Simulation summary

We ran HSE06 at r2SCAN's lattice on the N–Zn complex (N$_{O}$–Zn$_{i}$) in wurtzite zinc oxide (space group P6$_3$mc, no. 186) (q = +1, point group C1) and found that its mean N–Zn distance (defect N to 3 Zn neighbours) is 1.957 angstrom.